Within a collision-limit estimate on ωB97M-V//PBE0-D3(BJ), the gas-phase reaction SbCl2I → SbCl2 + I (remark: not checked against measurements) is found to have a log10 of an upper bound on the high-pressure rate constant in s⁻¹ (200 °C) of -5.1, a log10 of an upper bound on the high-pressure rate constant in s⁻¹ (300 °C) of -1.4 and a log10 of an upper bound on the high-pressure rate constant in s⁻¹ (400 °C) of 1.2.